Simulation summary

When CaMnAsBi in I4/mmm (biaxially strained by +1.5% in the (001) plane) is calculated with PBEsol, the total magnetic moment per atom is 0.00 μB per atom.

In experiments on TiO2 (phase not stated), the shear modulus is 111 GPa. In experiments on TiO2 (rutile, P42/mnm), the Young's modulus is 282 GPa (polycrystal, 298 K). When TiO2 in P3221 is calculated with rigid-ion Morse (force field), the Hill-averaged shear modulus G_H is 17.84 GPa, the polycrystalline Young's modulus (Hill) is 50.03 GPa, the elastic constant C11 is 115.4 GPa, the elastic constant C12 is 60.32 GPa, the elastic constant C13 is 76.15 GPa and the elastic constant C33 is 115.8 GPa.

We ran CHGNet 0.3.0 (machine-learned potential) on Ga3AsP2O12 in C2 (-1.6% biaxial strain in the (001) plane) and found that its volume per atom is 13.7 A^3/atom.

When CsRbI2 in P4/mmm is calculated with GW (G0W0 from PBE), the calculated lowest direct band-gap energy E_dir is 5.376 eV.

When MoVS4 in P-6m2 is calculated with PBE+D3(BJ), the total magnetic moment per atom is 0.12 μB per atom.

When Zn2SnGeO6 in R3 is calculated with rigid-ion Morse (force field), the lowest zone-centre optic mode frequency (negative when imaginary) is 133.7 1/cm.

When TiTa3O8 in P2/m is calculated with PET-OMat-S (machine-learned potential), the lowest zone-centre optic mode frequency (negative when imaginary) is 72.99 1/cm.

We ran LDA on Cu2ZnSnSe4 in Ama2 and found that its density of states within about 0.4 eV of the Fermi energy is 0.304 states/eV per atom and its energy relative to the ordered I-4 structure is 62.30 meV per atom.

We ran rSCAN on RuWO5 in I4mm (at 6 GPa) and found that its total magnetic moment per atom is 0.19 μB per atom.

Experiment gives Cu2O (Pn-3m) a band gap of 2.2 eV (0 K). We ran PBE0 on Cu2O in Pn-3m and found that its calculated lowest direct band-gap energy E_dir is 2.830 eV.

When TaTi3Si4 in Pmmm is calculated with WC (remark: doubtful: it includes the strain energy of another functional's geometry), the formation enthalpy is -0.51 eV atom⁻¹.

When TiBiFe2O6 in R3 (biaxially strained by -2% in the (0001) plane) is calculated with MACE-MPA-0 (machine-learned potential), the volume per atom is 11.9 A^3/atom.

We ran PBE on Mg2TiB6 in C2/m and found that its formation enthalpy is -0.39 eV atom⁻¹.

When HfGe2SiO8 in Pmmm is calculated with SevenNet-l3i5 (machine-learned potential), the volume per atom is 10.1 A^3/atom.

We ran revTPSS on Pb5Ga3 in Pmmm and found that its density of states within about 0.2 eV of the Fermi energy is 0.472 states/eV per atom.

When AlB3N4 in Imm2 (at 1 GPa) is calculated with GFN1-xTB (tight binding) (remark: doubtful), the harmonic mean of the directional hole effective masses is 1.333 m_e.